{"formula": "Hf2LaNaO6", "sg": "I-42m, tetragonal", "xc": "SevenNet-l3i5+D3(BJ) (machine-learned potential)", "remark": "without LO-TO splitting", "highest Γ-point phonon frequency [cm⁻¹]": 818}
{"formula": "HfSSe5Sn2", "case": "freestanding sheet, uniaxial strain of +0.5% parallel to the shortest primitive vector", "xc": "DFT-PBE", "in-plane strain perpendicular to the loading direction [%]": -0.132}
{"formula": "GaN", "case": "biaxially strained by +1% in the (0001) plane", "experimental value": "unstrained GaN (2H, P63mc): band gap = 3.39 eV (direct)", "xc": "DFT-PBE", "calculated Eg^dir [eV]": 1.609}
{"formula": "SSeZn2", "sg": "R3m, rhombohedral", "xc": "DFT-PBE", "bulk modulus B0 [GPa]": 63}
{"formula": "Sr2BN2I", "sg": "R-3m", "xc": "DFT-PBEsol", "lowest zone-centre optic mode frequency (negative when imaginary) [cm⁻¹]": 50.58, "one-third of the trace of the high-frequency dielectric tensor": 4.036, "n∞ (orientational average)": 2.009, "ne − no": 0.091}
{"formula": "Al2LaO6Sc", "sg": "Imm2, orthorhombic", "case": "at 1.5 gigapascals", "xc": "MACE-MPA-0 (machine-learned potential)", "volume [Å3/atom]": 10.5}
{"formula": "CdHgTe5Zn3", "sg": "Cm, monoclinic", "case": "Cm configuration, 67% heteroatomic pairs", "xc": "PET-OMAD-S (machine-learned potential)", "E_form [eV per atom]": -0.34}
{"formula": "CdVO3", "sg": "P4mm", "xc": "DFT-PBEsol", "remark": "without LO-TO splitting", "highest Γ-point phonon frequency [cm⁻¹]": 746}
{"formula": "CsCl-type InSe", "experimental value": "InSe (rhombohedral, R3m): density = 5.53 g/cm³", "xc": "DFT-PBEsol", "volumetric mass density [g/cm^3]": 7.134, "average nearest-neighbor distance [angstrom]": 3.083, "cell length a [angstrom]": 3.560, "minimum nearest-neighbour distance for In [angstrom]": 3.083}
{"formula": "MgO4Zn3", "sg": "I-42m, tetragonal", "case": "biaxially strained by +3% in the (100) plane, cell otherwise fixed", "xc": "DFT-PBE", "energy difference ΔE with respect to the unstrained lattice [meV/atom]": 17.06, "mean in-plane stress (negative in compression) [GPa]": 6.993}
{"formula": "CdO2Sn", "sg": "P4/nmm, tetragonal", "xc": "PBE+D3(BJ)", "calculated electronic band gap [eV]": 1.00}
{"formula": "AsNa6O8P", "sg": "P23, cubic", "case": "at 5 gigapascals", "xc": "DFT-PBEsol", "calculated Eg^dir [eV]": 3.667}
{"formula": "melilite-type Ba2Ge2O7Zn", "xc": "PBE0@PBE", "calculated electronic band gap [eV]": 5.90}
{"formula": "Mo7N8W", "sg": "P3m1, trigonal", "case": "biaxially strained by +0.5% in the (0001) plane", "xc": "DFT-r2SCAN", "cell length a [angstrom]": 5.767, "lattice parameter c [angstrom]": 5.625, "volumetric mass density [g/cm^3]": 9.917, "average nearest-neighbor distance [angstrom]": 2.142, "minimum distance from N to its nearest neighbors [angstrom]": 2.115, "longest N–neighbour distance in the first coordination sphere [angstrom]": 2.226}
{"formula": "Ge3Sn", "sg": "P-6m2, hexagonal", "xc": "DFT-r2SCAN", "remark": "doubtful: it includes the strain energy of another functional's geometry", "E_form [eV per atom]": 0.53}
{"formula": "As2EuNi2", "sg": "I4/mmm, tetragonal", "case": "biaxially strained by +1.6% in the (001) plane, cell otherwise fixed", "xc": "DFT-PBE", "maximum atom-resolved spin moment [μB]": 6.487, "energy difference ΔE with respect to the unstrained lattice [meV/atom]": 5.041, "mean in-plane stress (negative in compression) [GPa]": 3.025}